DFT results

| compound | symmetry | theory | remark | excess enthalpy over a mechanical mixture of Fmm2 Ge3Sn5 and Fmm2 Ge3Pb5 [meV per atom] |
|---|---|---|---|---|
| Ge3Sn2Pb3 | Fmm2 | SevenNet-l3i5 (machine-learned potential) | doubtful: the cell and its end members may not have kept one structure | 34.16 |